Within r2SCAN with HSE06 band edges, Cr on Li's site in Li3DySb2 [P-3m1] (site 2d at 1/3 2/3 0.15, in the growth that favours it most) is found to have a formation energy with Fermi level in mid gap of 0.47 eV. A Li vacancy in Li4 O5 Se1 [C2/c] (site 8f at 0.11 0.17 0.44, in the growth that favours it most) was studied in r2SCAN with HSE06 band edges (remark: further charges may be stable), where its formation energy with Fermi level in mid gap equals 1.45 eV.